When NaCeS2 (R-3m) is calculated with r²SCAN, the spontaneous magnetization is 0.12 T.
When Bi₂SbSe₄ (C2/m) is calculated with r2SCAN+rVV10, the absorption cross section per unit volume of a small sphere in water from 400 to 700 nm is 9.6 μm²/μm³ and the absorption cross section per unit volume of a small sphere in water from 700 to 1350 nm is 3.3 μm²/μm³.
When C₅H₅ClN₂ (P2₁/c) is calculated with r2SCAN+rVV10 shifted to the HSE06 gap, the 589 nm refractive index for polarization 17° off the c-axis is 1.79, the b-axis refractive index at 589 nm is 1.86 and the index of refraction at 589 nm along a principal axis tilted 17° from a is 1.93.
We ran r2SCAN+rVV10 on C₁₆H₁₅ClN₂OS (P1̄) and found that its 2p orbital population per N atom (occupied states) is 3.6, its centre of gravity of the occupied N 2p states with respect to the top of the valence band is -6.29 eV, its 3p orbital population per S atom (occupied states) is 4.4, its centre of gravity of the occupied S 3p states with respect to the top of the valence band is -1.34 eV, its 3p orbital population per Cl atom (occupied states) is 5.1 and its centre of gravity of the occupied Cl 3p states with respect to the top of the valence band is -3.40 eV.